DFT results

formula, space group, system, method, remark, substitution energy [eV]
ordered Ga₀.₅Al₁.₅NAs, Pm, "Si on the Al site (SiAl) (site 1 of 3), 1 out of 12", r2SCAN+D3(BJ), -, 2.21
AuAgF₅, C2/c, "Zn on the Ag site (ZnAg), 1 out of 4", r2SCAN+D3(BJ), -, -3.69
ZnBi₂O₄, C2/m, "Pb on the Bi site (PbBi), 1 out of 8", r2SCAN meta-GGA, doubtful: the cell's symmetry or starting geometry may have kept it from a lower structure, 1.29
RuPt₁₂Pd₃, P4/mmm, "Au on the Pt site (AuPt) (site 4 of 5), 1 out of 24", r2SCAN meta-GGA, -, 0.49